DFT results

Bi2Te2Se (R-3m), sheet, 3 layers by r²SCAN+D3(BJ) → conduction band minimum below the vacuum level 4.56 eV
NaCl-type lanthanum monoarsenide(001) surface, 9.3 Å slab by r2SCAN meta-GGA → conduction band minimum below the vacuum level 3.64 eV
BaTlSiH (P3m1), (11-20) surface, 6.8 Å film by HSE06@PBE → conduction band minimum below the vacuum level 3.42 eV
CuPt-ordered GaAlAs2 (R3m), (11-20) surface, 8.0 Å film by HSE06 hybrid DFT → conduction band minimum below the vacuum level 3.90 eV
orthorhombic ordered Sc₀.₅In₀.₅N(010) surface (Pmmn), 4.6 Å slab by rev-vdW-DF2 → conduction band minimum below the vacuum level 3.11 eV
CdI2-type hafnium(IV) selenide, two-dimensional crystal, layer number N = 1 by DFT-LDA → conduction band minimum below the vacuum level 5.24 eV
GeBiSbTe₄, neutral V_Te center (next to 3 Bi) in a sheet, 28-atom host supercell by optB88-vdW (remark: doubtful) → conduction band minimum below the vacuum level 4.49 eV
monoclinic ordered Hf₀.₅Zr₀.₅O₂(010) surface (P2₁/m), 3.6 Å slab by HSE06@PBE → conduction band minimum below the vacuum level 1.94 eV